Computed values

formula & space group & system & method & remark & result & experimental value \\
\hline
LuIrSn & P-62m & - & HSE06 & - & calculated band gap 0.00 eV & - \\
Rb$_2$ZrBr$_6$ & - & (111) film, ~12 Å thick, indexed on the ordered crystal's axes, outermost Rb replaced by K & HSE06 & - & electron affinity 3.29 eV & - \\
Ti$_4$GeSi(101) surface & P4/mcc & 9.6 Å thin film & optB86b-vdW & - & work function 3.83 eV & - \\
MgTl2SiTe4 & I-42m & (100) surface, 16.7 Å film & r²SCAN+SOC & doubtful: it includes the strain energy of another functional's geometry & surface energy 0.17 J/m2 & - \\
Fe$_3$AlSi$_2$ & P4/mmm & - & HSE06 & doubtful: it includes the strain energy of another functional's geometry & formation energy 0.00 eV/atom & - \\
chalcopyrite CuInTe$_2$ & - & - & DD-PBE0 & - & calculated widest gap near the Fermi level 0.560 eV; calculated gap between filled and empty levels 0.560 eV & band gap = 0.94 eV (chalcopyrite, single crystal, 1.1e+17 carriers per cm³, 300 K, p-type, as-grown with slight In excess, optical absorption) \\
Ni$_5$AlAs & P4/mmm & neutral $\mathrm{V_{Ni}}$ (10-fold site), 28 atoms/cell & r²SCAN & - & mean outward shift of the defect site's first shell of neighbours -0.024 Å; largest shift of a host atom 0.073 Å & - \\
Zr$_2$Ni$_3$ & Cmce & - & r²SCAN & - & formation energy -0.38 eV/atom & - \\
LaCo$_2$AsN(100) surface & Cmcm & 3.7 Å thin film & PBEsol & - & work function 3.45 eV & - \\
CrFCl$_2$ & Immm & - & r²SCAN+rVV10 & - & lattice constant a 3.357 Å; lattice constant b 3.810 Å; lattice constant c 11.69 Å & - \\
Cs$_2$CaZn$_2$Se$_2$S$_2$ & C2/m & - & HSE06 & - & shear modulus (Hill average) 16.47 GPa; Young's modulus (Hill average) 40.77 GPa; energy of mixing from Cs2CaZn2S4 and Cs2CaZn2Se4 in the C2/m structure 12.73 meV/atom; Poisson's ratio (Hill average) 0.238; longitudinal speed of sound in a polycrystal 3.358 km/s; transverse speed of sound in a polycrystal 1.970 km/s & - \\
Ba$_2$IrMnO$_6$ & Fm$\bar{3}$m & neutral $\mathrm{V_{Ir}}$, 40 atoms/cell & r²SCAN & doubtful & density of states within about 0.4 eV of the Fermi level 0.428 states/eV per atom; spin polarisation near the Fermi level 63.03 %; net spin moment of the cell 21.17 μB & - \\